DFT results

[revPBE] Sn3HfSe2S6 [No. 12] (remark: doubtful: it includes the strain energy of another functional's geometry): enthalpy of mixing ΔH_mix from the P-3m1 end members Sn2SeS3 and Hf2SeS3 = 49.41 meV/atom